DFT results

crystal  space group  functional  result
KGaBr4  R3c  r²SCAN+rVV10  electron mass (in the ab plane) 0.60 m_e; electron mass (along c) 0.66 m_e
C10H12INO6S  P1, #1  r²SCAN+rVV10  electron mass (at 11° from the normal to the bc plane) 2.3 m_e; electron mass (at 7° from b) 11 m_e
Ge2VF8  P-1, #2  r²SCAN+U+rVV10  electron mass (at 4° from a) 37 m_e
Cs3Ca2MgCl9  P-3m1, #164  r²SCAN+rVV10  electron mass (in the ab plane) 0.91 m_e; electron mass (along c) 0.93 m_e
Ca12Co7FeO24  P2, #3  r²SCAN+U  electron mass (along a) 15 m_e
C30H22Cl6N6Pd  P-1, #2  r²SCAN+rVV10  electron mass (at 6° from the normal to the ab plane) 6.7 m_e; electron mass (at 5° from b) 9.4 m_e; electron mass (at 3° from the normal to the bc plane) 42 m_e
Pb4O(PO4)2  P21/c, #14  r2SCAN  electron mass (along b) 0.73 m_e; electron mass (at 7° from the normal to the bc plane) 0.82 m_e; electron mass (at 7° from c) 2.9 m_e
AcNiTcO6  P312  r²SCAN+U  electron mass (in the ab plane) 0.73 m_e; electron mass (along c) 1.2 m_e
BaSrMgSe3  Pnma, #62  r²SCAN+rVV10  electron mass (along b) 0.34 m_e; electron mass (along a) 0.46 m_e; electron mass (along c) 0.67 m_e
CsYCoSe3  Cmcm, #63  r²SCAN+rVV10  electron mass (along c) 1.4 m_e; electron mass (along a) 3.4 m_e
Rb2LiBaCl5  Cmc21  r²SCAN+rVV10  electron mass (along c) 0.46 m_e; electron mass (along a) 0.52 m_e; electron mass (along b) 0.54 m_e
C10H10Br2Cl4CoN2  P-1, #2  r²SCAN+rVV10  electron mass (at 13° from the normal to the ac plane) 3.1 m_e; electron mass (at 13° from a) 9.2 m_e
Cs2CaCdBr6  P-3m1  r²SCAN+rVV10  electron mass (in the ab plane) 0.41 m_e; electron mass (along c) 0.87 m_e
PbVF5  I4/m, #87  r²SCAN+U  electron mass (along c) 3.4 m_e
KCe(CO3)(PO4)  P21, #4  r2SCAN  electron mass (along a) 26 m_e
Mg2VCl6  C2/m  r²SCAN+U+rVV10  electron mass (along b) 2.1 m_e
Fr5RbH6  C2/m, #12  r²SCAN+rVV10  electron mass (at 10° from [101]) 0.41 m_e; electron mass (across that direction) 0.42 m_e
Tl3Pu2TiTe6  C2/m  r²SCAN+rVV10  electron mass (at 8° from a) 6.1 m_e; electron mass (along b) 8.7 m_e; electron mass (at 8° from the normal to the ab plane) 19 m_e
Rb3Ce(PO4)2  P-3m1, #164  r²SCAN+U  electron mass (in the ab plane) 19 m_e
CsRb2HTe  P4/mmm, #123  r²SCAN+rVV10  electron mass (in the ab plane) 0.44 m_e; electron mass (along c) 0.43 m_e
Pm2MgTiO6  P21/c, #14  r2SCAN  electron mass (along b) 1.7 m_e; electron mass (at 8° from c) 4.0 m_e; electron mass (at 8° from the normal to the bc plane) 7.9 m_e
NaAlSeS  I212121, #24  r2SCAN  electron mass (along c) 0.27 m_e; electron mass (along a) 0.28 m_e; electron mass (along b) 0.31 m_e
TlCuFeF6  C2, #5  r²SCAN+U  electron mass (at 6° from [101]) 19 m_e; electron mass (along b) 43 m_e
La5AgTi2O7S5  Pnma, #62  r2SCAN  electron mass (along b) 1.3 m_e
RbSc(SO4)2  P-3m1, #164  r2SCAN  electron mass (in the ab plane) 1.1 m_e; electron mass (along c) 16 m_e
BaAuScSe2S  Cmcm, #63  r2SCAN  electron mass (along a) 0.50 m_e; electron mass (along c) 1.9 m_e; electron mass (along b) 2.1 m_e
RuMo2Te4  P-1  r²SCAN+rVV10  electron mass (at 22° from [1−1−1]) 0.62 m_e; electron mass (at 16° from [01−1]) 0.66 m_e; electron mass (at 21° from the normal to the bc plane) 2.2 m_e
RbAlTe2  I4/mcm, #140  r²SCAN+rVV10  electron mass (in the ab plane) 0.39 m_e; electron mass (along c) 0.36 m_e
C9H16CuN2O7  P-1, #2  r²SCAN+rVV10  electron mass (along [10−1]) 32 m_e
Rb2NaGaAs2  Ibam, #72  r²SCAN+rVV10  electron mass (along c) 0.15 m_e; electron mass (along a) 0.16 m_e; electron mass (along b) 0.18 m_e
Sr2Bi2O5  Pnma, #62  r2SCAN  electron mass (along c) 0.21 m_e; electron mass (along b) 1.9 m_e; electron mass (along a) 5.3 m_e
LiTlCa2Cl6  R3  r²SCAN+rVV10  electron mass (in the ab plane) 1.3 m_e; electron mass (along c) 0.83 m_e